Nb(110) (clean surface), ordered monolayer of the carboxylic acid C19H38O2 (R-COOH → RCOO* + ½ H2, R = octadecyl) by rev-vdW-DF2 (remark: not checked against measurements; a small difference, which magnifies errors; at one density or more, a carboxylate has bent over, and binds through its carbon too) → reaction energy per added molecule (on going from 3.72 to 4.34 per nm², negative if favourable) -3.5 eV, reaction energy per added molecule (on going from 4.34 to 5.21 per nm², negative if favourable) -3.4 eV